Computed values

substitutional copper (Cu_Ga) near the interface in an amorphous Al$_{2}$O$_{3}$-on-InGaZnO$_{4}$ stack, both layers amorphous, 0.5 Å into the amorphous InGaZnO4 from interface 2, at a site bonded to 5 O, Fermi level at the VBM of amorphous InGaZnO4, against fcc Cu and α-Ga | HISS (remark: one site in one model; a hybrid's energy for a metal is a doubtful reference; not checked against measurements) | defect formation energy in charge state 0: 4.12 eV | defect formation energy in charge state -1: 5.68 eV | defect formation energy in charge state -2: 9.35 eV
near-interface O interstitial in the m-HfO$_{2}$(001)/a-SiO$_{2}$ stack, 5.5 Å into the amorphous SiO2 from interface 1, bonded to 1 O at charge +2, bonded to 2 Si at charge -2, Fermi level at the VBM of monoclinic HfO2, against O2 molecules | HISS (remark: one site in one model; not converged with the cell's size; its depth differs with its charge; not checked against measurements) | defect formation energy in charge state -2: 6.37 eV
CH$_{2}$CH$_{2}$OH adsorbed on the (111) surface of Ir precovered with 2.5 Me-amd per nm², 1.61 nm² cell, Me-amd: N,N'-dimethylacetamidinate | optB88-vdW//rev-vdW-DF2 (remark: the same calculation in rev-vdW-DF2 missed its lab check on clean surfaces) | E$_{f}$ [CH$_{4}$(g)/H$_{2}$O(g)/H$_{2}$(g) reference]: 1.43 eV
COOH(ads) on CO-precovered Mo(110) with a CO areal density of 10.7 × 10^14 cm⁻², 1.12 nm² cell | RPBE//rev-vdW-DF2 (remark: the same calculation in rev-vdW-DF2 missed its lab check on clean surfaces) | E$_{f}$ [H$_{2}$O(g)/CH$_{4}$(g)/H$_{2}$(g) reference]: 3.25 eV | ΔE$_{ads}$ relative to the clean surface (positive = weaker adsorption): 1.71 eV
atomic H on Al-terminated RuAl(100) with 13.6 H per nm² preadsorbed, 1.61 nm² cell | rev-vdW-DF2 (remark: this method missed its lab check on clean surfaces) | reaction energy of formation from gaseous H$_{2}$: -0.25 eV
Si on C's site near the interface of nitrided SiO2 on the polar faces of 4H-SiC, 6.4 Å into the 4H-SiC from interface 1, the Si face, (0001), of 4H-SiC against nitrided SiO2, at a site bonded to 4 Si, Fermi level at the VBM of 4H-SiC, against Si and graphite | r2SCAN meta-GGA (remark: one site in one model; not checked against measurements) | defect formation energy in charge state +2: 4.53 eV | defect formation energy in charge state +1: 4.26 eV | defect formation energy in charge state 0: 4.42 eV
V_Ga near the HfO$_{2}$/GaN(0001) interface, 6.1 Å into the GaN from interface 1, the Ga face, (0001), of GaN against HfO2, at a site bonded to 4 N, Fermi level at the VBM of GaN, against α-Ga | HSE06 hybrid DFT (remark: one site in one model; the defect moves or rebonds away from this site; a hybrid's energy for a metal is a doubtful reference; not checked against measurements) | defect formation energy in charge state +4: 4.45 eV | defect formation energy in charge state +3: 4.76 eV | defect formation energy in charge state +2: 5.88 eV
Al(CH3)2 adsorbed on Al/Co-terminated CoAl(110) precovered with 3.3 CH2CHCH2 per nm², 0.91 nm² cell | rev-vdW-DF2 (remark: this method missed its lab check on clean surfaces) | formation energy relative to Al(s), CH$_{4}$(g) and H$_{2}$(g): -0.03 eV
As_Al near the Al$_{2}$O$_{3}$/cation-terminated In$_{0.5}$Ga$_{0.5}$As(001) interface, 2.1 Å into the amorphous Al2O3 from interface 1, the upper cation-terminated (001) face of In0.5Ga0.5As against Al2O3, at a site bonded to 6 O, Fermi level at the VBM of In0.5Ga0.5As, against grey As and fcc Al | HSE06 hybrid DFT (remark: one site in one model; a hybrid's energy for a metal is a doubtful reference; not checked against measurements) | defect formation energy in charge state +2: 5.86 eV | defect formation energy in charge state +1: 6.57 eV
O interstitial near the interfaces of Hf$_{0.5}$Zr$_{0.5}$O$_{2}$ on SiO$_{2}$ on Si(001), 1.5 Å into the amorphous SiO2 from interface 3, the second interface of SiO2 with Hf0.5Zr0.5O2, bonded to 1 O + 1 Si at charge 0, bonded to 2 Si at charge -2, Fermi level at the VBM of Si, against O2 molecules | HSE06 hybrid DFT (remark: one site in one model; not checked against measurements) | defect formation energy in charge state 0: 1.01 eV
atomic H adsorbed on Al/Rh-terminated RhAl(110) precovered with 13.8 H per nm², 1.01 nm² cell | r2SCAN+rVV10//rev-vdW-DF2 (remark: the same calculation in rev-vdW-DF2 missed its lab check on clean surfaces) | reaction energy of formation from gaseous H$_{2}$: -0.17 eV | ΔE$_{ads}$ relative to the clean surface (positive = weaker adsorption): 0.43 eV
atomic H adsorbed on Rh(211) precovered with 1.7 acac per nm², 1.78 nm² cell, acac: acetylacetonate | optB88-vdW//rev-vdW-DF2 (remark: the same calculation in rev-vdW-DF2 missed its lab check on clean surfaces) | reaction energy of formation from gaseous H$_{2}$: -0.53 eV
SiF$_{3}$/IrSi(011) (b < a < c setting, Si-terminated) with 5.1 Cl/nm² preadsorbed, 1.57 nm² cell | r2SCAN+rVV10//rev-vdW-DF2 (remark: the same calculation in rev-vdW-DF2 missed its lab check on clean surfaces) | E$_{f}$ [HF(g)/SiH$_{4}$(g)/H$_{2}$(g) reference]: -4.96 eV | ΔE$_{ads}$ relative to the clean surface (positive = weaker adsorption): 0.60 eV
SiH$_{2}$I on Ru/Si-terminated RuSi(110) (CsCl type) with 12.3 O/nm² precoverage, 0.97 nm² cell | RPBE//rev-vdW-DF2 (remark: the same calculation in rev-vdW-DF2 missed its lab check on clean surfaces; the surface itself rearranges; the layer rearranges into a lower form than its reference; an adsorbed state may be short-lived; the layer has a lower arrangement that the search missed; the search may have missed a lower arrangement of the layer; may include a further rebuilding of the surface) | E$_{f}$ [SiH$_{4}$(g)/HI(g)/H$_{2}$(g) reference]: -0.18 eV | ΔE$_{ads}$ relative to the clean surface (positive = weaker adsorption): 1.24 eV
SiHI$_{2}$ adsorbed on Cl-precovered (8.9 nm⁻²) Si-terminated Mo$_{3}$Si(110), 1.35 nm² cell | rev-vdW-DF2 (remark: this method missed its lab check on clean surfaces; the surface itself rearranges) | E$_{f}$ [HI(g)/SiH$_{4}$(g)/H$_{2}$(g) reference]: -0.69 eV
cyclo[C(CH$_{2}$CH$_{3}$)(SiCl$_{2}$)CHCHCHCH] adsorbed on Ni/Si-terminated NiSi(010) (axes b < a < c) | rev-vdW-DF2 (remark: this method missed its lab check) | formation energy (gas-phase reference states: CH$_{4}$, SiH$_{4}$, HCl, H$_{2}$): 2.61 eV
surface-bound CH$_{3}$N(CH$_{3}$)CH$_{2}$CH on aluminum-terminated NiAl(100) | rev-vdW-DF2 (remark: this method missed its lab check) | E$_{f}$ [CH$_{4}$(g)/NH$_{3}$(g)/H$_{2}$(g) reference]: 2.09 eV
H_i near the SiO$_{2}$/Si$_{0.75}$Ge$_{0.25}$(110) interface, Si$_{0.75}$Ge$_{0.25}$ strained to Si, 0.2 Å into the Si0.75Ge0.25 from interface 1, bonded to 1 Si at charge +1, bonded to 1 Si at charge -1, Fermi level at the VBM of Si0.75Ge0.25, against H2 molecules | HSE06 hybrid DFT (remark: one site in one model; its rebonding leaves an atom further out short of a bond; its depth differs with its charge; not checked against measurements) | defect formation energy in charge state -1: 1.82 eV
SiH$_{2}$I on CO-covered, Si-terminated CoSi$_{2}$(111) (CO coverage 3.6 nm⁻²), 1.12 nm² cell | optB88-vdW//rev-vdW-DF2 (remark: the same calculation in rev-vdW-DF2 missed its lab check on clean surfaces) | E$_{f}$ [SiH$_{4}$(g)/HI(g)/H$_{2}$(g) reference]: -1.45 eV | ΔE$_{ads}$ relative to the clean surface (positive = weaker adsorption): 0.32 eV
interstitial Cl in amorphous In2O3, at a site where it rests at charge -1 as a chloride ion, with Cl bonded to In at 2.46 Å, In at 2.93 Å, Fermi level at the conduction band minimum, against ½Cl2 | HISS (remark: a learned potential made the glass; not checked against measurements; one site in one model; includes a lasting rearrangement of the glass) | formation energy in charge state -1: -0.66 eV
HCOO* on tmm-precovered Ru(0001) (2.9 tmm/nm²), 1.02 nm² cell, tmm: trimethylenemethane | r2SCAN+rVV10//rev-vdW-DF2 (remark: the same calculation in rev-vdW-DF2 missed its lab check on clean surfaces) | E$_{f}$ [H$_{2}$O(g)/CH$_{4}$(g)/H$_{2}$(g) reference]: 0.93 eV | ΔE$_{ads}$ relative to the clean surface (positive = weaker adsorption): 0.20 eV
a Ga vacancy near the interface of SiO2 on the polar faces of GaN, 5.9 Å into the GaN from interface 1, the Ga face, (0001), of GaN against SiO2, at a site bonded to 4 N, Fermi level at the VBM of GaN, against α-Ga | r2SCAN meta-GGA (remark: one site in one model; not converged with the cell's size; an unsure charge correction; not checked against measurements) | defect formation energy in charge state -2: 9.47 eV | defect formation energy in charge state -3: 11.09 eV
substitutional tungsten (W_Ga) near the interface in an amorphous Al$_{2}$O$_{3}$-on-InGa$_{3}$Zn$_{2}$O$_{8}$ stack, both layers amorphous, 0.6 Å into the amorphous InGa3Zn2O8 from interface 1, at a site bonded to 4 O, Fermi level at the VBM of amorphous InGa3Zn2O8, against bcc W and α-Ga | HISS (remark: one site in one model; includes a wider rearrangement of the stack; a lower state of another sort isn't counted; not converged with the cell's size; a hybrid's energy for a metal is a doubtful reference; not checked against measurements) | defect formation energy in charge state +3: -10.07 eV
interstitial oxygen near the GeO$_{2}$/Ge(001) heterointerface, 7.6 Å into the Ge from interface 1, bonded to 2 Ge at charge 0, Fermi level at the VBM of Ge, against O2 molecules | HISS (remark: one site in one model; not converged with the cell's size; not checked against measurements) | defect formation energy in charge state 0: -1.49 eV
O vacancy near the amorphous La$_{2}$O$_{3}$/amorphous SiO$_{2}$ interface, 0.5 Å into the amorphous La2O3 from interface 1, at a site bonded to 2 La + 1 Si, Fermi level at the VBM of amorphous La2O3, against O2 molecules | r2SCAN meta-GGA (remark: one site in one model; not converged with the cell's size; not checked against measurements) | defect formation energy in charge state +1: 4.08 eV
N on Si's site near the interface of SiO2 on Si(001), 1.5 Å into the Si from interface 2, at a site bonded to 2 O + 2 Si, Fermi level at the VBM of Si, against N2 molecules and Si | HSE06 hybrid DFT (remark: one site in one model; not checked against measurements) | defect formation energy in charge state -2: 6.76 eV
O interstitial near the amorphous HfO$_{2}$/amorphous InGaZn$_{4}$O$_{7}$ interface, 1.0 Å into the amorphous InGaZn4O7 from interface 2, bonded to 2 O at charge +2, bonded to 2 Hf + 1 Zn at charge -2, Fermi level at the VBM of amorphous InGaZn4O7, against O2 molecules | r2SCAN meta-GGA (remark: one site in one model; not converged with the cell's size; its depth differs with its charge; not checked against measurements) | defect formation energy in charge state -1: 1.97 eV
substitutional zinc (Zn_Si) near the interface in an amorphous SiO$_{2}$-on-InGaZnO$_{4}$ stack, both layers amorphous, 2.3 Å into the amorphous SiO2 from interface 1, at a site bonded to 4 O, Fermi level at the VBM of amorphous InGaZnO4, against hcp Zn and Si | HSE06 hybrid DFT (remark: one site in one model; includes a wider rearrangement of the stack; not converged with the cell's size; a hybrid's energy for a metal is a doubtful reference; not checked against measurements) | defect formation energy in charge state +2: 5.68 eV | defect formation energy in charge state +1: 6.58 eV | defect formation energy in charge state 0: 7.97 eV
interstitial O near the interface of amorphous HfO2 on amorphous InGaZnO4, 0.8 Å into the amorphous InGaZnO4 from interface 2, bonded to 1 Hf + 1 In + 1 O at charge +1, bonded to 1 Ga + 2 Hf at charge -2, Fermi level at the VBM of amorphous InGaZnO4, against O2 molecules | HSE06 hybrid DFT (remark: one site in one model; not checked against measurements) | defect formation energy in charge state +1: -1.36 eV | defect formation energy in charge state 0: 0.25 eV
germanium interstitial (Ge_i) in the vicinity of the interface between HfO$_{2}$/SiO$_{2}$ and Si$_{0.75}$Ge$_{0.25}$(001) coherently strained to silicon, 1.4 Å into the amorphous SiO2 from interface 4, the lower (001) face of Si0.75Ge0.25 against SiO2, bonded to 3 O at charge +2, bonded to 1 H + 1 O + 2 Si at charge 0, Fermi level at the VBM of Si0.75Ge0.25, against Ge | r2SCAN meta-GGA (remark: one site in one model; not checked against measurements) | defect formation energy in charge state +2: 2.91 eV